Calculated properties

- tetragonal Ti<sub>2</sub>ZnSn (space group #139), titanium-site zirconium, sublattice concentration 1/18: HSE D(E) averaged from about 0.4 eV below to about 0.4 eV above E<sub>F</sub> 0.501 states/eV per atom
- tetragonal HfNb<sub>2</sub>N (space group #129), (1 0 0) facet, 9.7 Å thick: HSE D(E) averaged from about 0.2 eV below to about 0.2 eV above E<sub>F</sub> 0.556 states/eV per atom
- double perovskite La<sub>2</sub>FeCoO<sub>6</sub> (space group #148), (11-20) facet, 8.2 Å thick: GGA-PBEsol E<sub>vac</sub> − E<sub>F</sub> 4.7 eV
- orthorhombic TaMo<sub>3</sub>Se<sub>8</sub> (space group #25), selenium-site chlorine (site 3 of 4), sublattice concentration 1/16: r2SCAN+D3(BJ) substitutional energy 0.2 eV